formula  case  functional  remark  titanium 2p3/2 core-electron binding energy shift (ΔCEBE) from the same level in the substrate [eV]
clean TiN(100)  surface Ti atom (bonded to 5 N, and to N of the adsorbate; 0.1 Å below the adsorbate-free surface's top heavy atom) beside intact adsorbed aniline, adsorbate coverage of 0.86 per nm²  PBEsol ΔSCF on r2SCAN+rVV10 geometries  its lab check passed, but had no case like this  0.07